Computed values

α-quartz SiO$_2$(0001) surface at a geminal hydroxyl coverage of 9.7 nm⁻², C atom (bonded to 3 H and Al; one of 2 alike) of intact adsorbed AlMe2Cl, surface coverage 0.70 nm⁻² by r2SCAN ΔSCF on r2SCAN+rVV10 geometries (remark: not checked against measurements) → core-level C 1s binding-energy shift (relative to C bonded to 3 H and Al in gaseous AlMe2Cl) -1.38 eV, initial-state part of the C 1s shift (relative to C bonded to 3 H and Al in gaseous AlMe2Cl) -0.74 eV, final-state (screening) part of the C 1s shift (relative to C bonded to 3 H and Al in gaseous AlMe2Cl) -0.64 eV
amorphous-phase InGaZnO$_4$, O atom (bonded to 2 In and 1 Ga; 3.75 Å from the defect) at an O vacancy holding one H (charge +1; as H on metal; the missing O was bonded to 1 Ga and 2 Zn; nearest metals Ga at 1.7 Å, Zn at 2.2 Å, Zn at 2.3 Å, Ga at 3.2 Å and Ga at 3.4 Å) by LAK on r2SCAN geometries (remark: such values missed their lab check; a learned potential made the glass) → quadrupole coupling C_Q of ¹⁷O 4.08 MHz